short-circuited Ru(0001)/Hf0.5Zr0.5O2(111)/Ru(0001) capacitor with a polar Pca2_1 film, 6 cation planes thick, ordered alloy, hcp Ru strained to fit the film, abrupt single-domain model, polarization counted from cubic fluorite, with 1/4 O removed for each outermost cation at its top interface, polarized toward the top interface, at the interface that the polarization points toward | r2SCAN+rVV10 (remark: not checked against measurements) | areal density of contacts from the film's O to the electrode's Ru: 4.4 per nm² | shortest length of contacts from the film's O to the electrode's Ru: 2.05 Å | mean length of contacts from the film's O to the electrode's Ru: 2.09 Å | areal density of contacts from the film's Zr to the electrode's Ru: 17.7 per nm² | shortest length of contacts from the film's Zr to the electrode's Ru: 2.79 Å | mean length of contacts from the film's Zr to the electrode's Ru: 3.33 Å